Q: What does PBEsol+DMFT give for cubic Sb1 Ti3 (Pm-3m)?
A: The largest long-lived d-shell local moment in the paramagnetic state is 0.346 μB, the largest instantaneous d-electron local moment is 1.692 μB and the quasiparticle mass enhancement 1/Z is 1.357.

Task: estimate the BEEF-vdW result for a substitutional Mn impurity at the Te site (Mn_Te) in hexagonal GaTe (sublattice concentration 1/16).
Answer: total spin moment ms of the cell 3 μB and largest single-site spin moment (m_max) 3.748 μB

Task: estimate the GGA-PBEsol result for a substitutional Sb impurity at the Se site (Sb_Se) in cubic Cd1 Se1 (Fm-3m) (sublattice concentration 1/27).
Answer: mean density of states in a window of roughly ±0.4 eV centred on EF 0.226 states/eV per atom

Q: What does HSEsol give for neutral N at an interstitial site (N_i) in tetragonal Cu3 Pt4 Sn1 (I4/mmm) (32-site supercell)?
A: The mean density of states in a window of roughly ±0.4 eV centred on EF is 0.277 states/eV per atom.

Task: estimate the optB88-vdW result for a substitutional Au impurity at the Rh site (Au_Rh) in tetragonal Rh1 Sc1 Ti1 (P4/nmm) (sublattice concentration 1/8).
Answer: mean density of states in a window of roughly ±0.4 eV centred on EF 1.035 states/eV per atom

Task: estimate the HSE result for cubic Ba2 Bi1 O6 Sc1 (Fm-3m).
Answer: calculated largest energy gap near the Fermi level 3.659 eV and calculated gap between the highest occupied and lowest unoccupied levels 3.659 eV

Task: estimate the r²SCAN result for the monoclinic Ir1 Ni1 O4(001) surface (P2/c) (10.0 Å thick film).
Answer: net magnetic moment μ 0.18 μB/atom

Q: What does GGA-PBEsol give for a substitutional As impurity at the Se site (As_Se) (site 1 of 5) in a sheet of Nb1 S5 Se5 W4 (sublattice concentration 1/10)?
A: The calculated largest energy gap near the Fermi level is 1.536 eV and the calculated gap between the highest occupied and lowest unoccupied levels is 0.000 eV.

Q: What does r2SCAN+rVV10 give for Pt substituting for Co (site 2 of 3) in VCo7 (P-6m2) (1 in 21) (remark: doubtful)?
A: The energy of substitution is -0.56 eV.

Task: estimate the GGA-PBEsol result for a substitutional Zr impurity at the Sn site (Zr_Sn) in fluorite-type PtSn2 (sublattice concentration 1/16) (remark: doubtful).
Answer: energy of substitution -1.20 eV

Q: What does GGA-PBEsol give for Pt3Pd7 (C2/m)?
A: The ΘD (elastic) is 274.3 K.

Q: What does M08-HX give for KMgAgS2 (P2/c)?
A: The calculated largest energy gap near the Fermi level is 5.261 eV and the calculated gap between the highest occupied and lowest unoccupied levels is 5.261 eV.